DFT results

| compound | symmetry | system | theory | remark | result | expt. |
|---|---|---|---|---|---|---|
| B2 PdCu | - | Re incorporated on the Cu sublattice (ReCu), 1 in 16 | DFT (r2SCAN) | - | DOS near E$_{F}$ (about ±0.4 eV) 0.505 states/eV per atom | - |
| TaWSe$_{3}$Te | P$\bar{6}$m2, no. 187 | - | DFT-LDA | - | DOS near E$_{F}$ (about ±0.4 eV) 0.431 states/eV per atom | - |
| Ca$_{4}$CuGa | I422, no. 97 | neutral interstitial O atom (O$_{i}$), 24-atom cell | DFT (PBEsol) | - | DOS near E$_{F}$ (about ±0.4 eV) 0.812 states/eV per atom | - |
| Hf$_{2}$Mo$_{2}$C$_{3}$ | P$\bar{1}$, no. 2 | neutral interstitial Hf (Hf$_{i}$), 35-atom cell | HSEsol | - | DOS near E$_{F}$ (about ±0.4 eV) 0.305 states/eV per atom | - |
| GeS (germanium monosulfide) | Imma, no. 74 | - | rev-vdW-DF2 | - | DOS near E$_{F}$ (about ±0.4 eV) 0.092 states/eV per atom | - |
| Cr$_{3}$Fe$_{2}$Ir$_{4}$ | Immm, no. 71 | - | DFT-LDA | not the ground state; doubtful | DOS near E$_{F}$ (about ±0.4 eV) 1.212 states/eV per atom; near-E$_{F}$ spin polarization -14.68 %; maximum site-projected spin moment 2.206 μB | - |
| MgSc3S | Pm-3m | Se substituting for S, 12.5% Se | r2SCAN+rVV10 | - | DOS near E$_{F}$ (about ±0.4 eV) 0.776 states/eV per atom | - |
| Ca$_{2}$Pt$_{3}$PdGe$_{4}$ | C222, no. 21 | Bi incorporated on the Ge sublattice (BiGe) (site 2 of 3), 1 in 12 | EV93 | - | DOS near E$_{F}$ (about ±0.4 eV) 0.475 states/eV per atom | - |
| Ir$_{5}$Rh$_{2}$Co$_{7}$ | P3m1, no. 156 | Pt incorporated on the Co sublattice (PtCo) (site 6 of 7), 4.76% Pt | SCAN+rVV10 | - | DOS near E$_{F}$ (about ±0.4 eV) 0.964 states/eV per atom; near-E$_{F}$ spin polarization -21.23 %; net μ$_{spin}$ per cell 45.9 μB; maximum site-projected spin moment 2.136 μB | - |
| ScMn$_{2}$Al$_{4}$ | I4/mmm, no. 139 | - | rVV10 | - | DOS near E$_{F}$ (about ±0.4 eV) 0.692 states/eV per atom; near-E$_{F}$ spin polarization 1.67 %; maximum site-projected spin moment 1.986 μB; magneto-crystalline anisotropy energy per atom (positive values indicate an easy axis) -0.043 meV atom⁻¹; magneto-crystalline anisotropy energy (MAE) per volume (positive values favour an easy axis) -0.460 MJ/m³; m$_{L}$ (most magnetic element) 0.034 μB | - |
| Hf5Si3 | P63/mcm | Fe substituting for Si, 16.7% Fe | DFT (r2SCAN) | doubtful | DOS near E$_{F}$ (about ±0.4 eV) 0.585 states/eV per atom; net μ$_{spin}$ per cell 2.315 μB; maximum site-projected spin moment 2.493 μB | - |
| τ-manganese aluminum | - | - | DFT (PBEsol) | - | DOS near E$_{F}$ (about ±0.4 eV) 0.591 states/eV per atom; near-E$_{F}$ spin polarization -41.51 %; maximum site-projected spin moment 2.277 μB | MnAl (τ, P4/mmm): ordered moment = 1.94 μB (for Mn) |